At the r²SCAN+rVV10 level, trigonal Bi3Te2Se (space group P-3m1, No. 164) shows an optical reflectivity R at 450 nm of 70 %, an optical reflectivity R at 550 nm of 63 %, an optical reflectivity R at 633 nm of 61 % and an optical reflectivity R at 650 nm of 60 %.

According to r²SCAN, tetragonal Y2MgPt4Zn3 (space group P-4m2, No. 115) has an average interband ε₂ between 800 and 2500 nm of 34.

According to r²SCAN, orthorhombic SrPtZn2 (space group Cmcm, No. 63) has an enthalpy of formation of -0.62 eV per atom.

At the r²SCAN level, Ba2GaSn3 (space group Pmm2) shows an optical reflectivity R at 450 nm of 41 %, an optical reflectivity R at 550 nm of 45 %, an optical reflectivity R at 633 nm of 45 % and an optical reflectivity R at 650 nm of 45 %.

At the r²SCAN level, monoclinic Sc3Au4Ga2 (space group C2/m, No. 12) shows an optical dielectric constant (real part, 633 nm) of -0.55 and an imaginary part of the relative permittivity at 633 nm of 14.

According to r²SCAN, Y6Au2Se3S (space group C2/m) (remark: metallic, and in good metals electrons carry most of the heat) has a ratio of bulk modulus to shear modulus of 2.03, a longitudinal elastic wave velocity (vl) of 4.30 km/s, a transverse acoustic velocity of 2.34 km/s, a Debye velocity of 2.62 km/s, a T_Debye of 269 K and a κ_min of 0.60 W/m-K.

According to HSE06, Ag3FeF8 (space group P1) has a largest sphere-integrated Fe moment magnitude of 4.06 μB, a largest sphere-integrated Ag moment magnitude of 0.62 μB and a largest sphere-integrated F moment magnitude of 0.18 μB.

According to r²SCAN+U, monoclinic CsTl2UBr6 (space group P21/c, No. 14) has a minimum uranium–bromine bond distance d_min of 2.92 Å, a minimum thallium–bromine bond distance d_min of 3.27 Å and a minimum cesium–bromine bond distance d_min of 3.49 Å.